Computed values

PbAl2ZrO6 (Imm2) | LAK (remark: doubtful: it includes the strain energy of another functional's geometry) | formation energy -2.9 eV per atom
monoclinic GePd2Si3V2 (Pm, #6) | GGA-PBE | formation energy -0.3 eV per atom
rhombohedral As7GaIn6 (R3m, #160) | DFT-LDA | formation energy -0.2 eV per atom
trigonal Bi2Cu3PS6 (P-3m1, #164) | DFT-LDA (remark: doubtful: it includes the strain energy of another functional's geometry) | formation energy -0.2 eV per atom
AuHgSn8 (C222) | r2SCAN meta-GGA (remark: doubtful: it includes the strain energy of another functional's geometry) | formation energy 0.1 eV per atom
monoclinic AgCsH4O5S (Cm, #8) | MACE-MPA-0 (machine-learned potential) | formation energy -1.3 eV per atom
KLi6Sc (R-3m) | PET-OMat-S (machine-learned potential) | formation energy 0.2 eV per atom
ScV2N2Cl (P-6m2) | PET-OMat-S (machine-learned potential) | formation energy -1.1 eV per atom
InAlSb2 (P-4m2) | GGA-PBEsol | formation energy -0.1 eV per atom
CdIn2GeO6 (P-6m2) | r2SCAN meta-GGA (remark: doubtful: it includes the strain energy of another functional's geometry) | formation energy -1.5 eV per atom
tetragonal Ga2PSb (P-4m2, #115) | GGA-PBE | formation energy -0.2 eV per atom
rhombohedral RuTa (R-3m, #166) | GGA-PBEsol | formation energy 0.0 eV per atom